Computed values

crystal	system	method	dNN(Sc–As) at q = 0 [Å]	distance of the Sc atom from the lattice site, charge 0 [Å]
zincblende aluminium arsenide	scandium at the aluminum position	DFT (r2SCAN)	2.58	0.09
zincblende gallium monoarsenide	scandium at the gallium position	hybrid DFT (HSE06)	2.55	0.13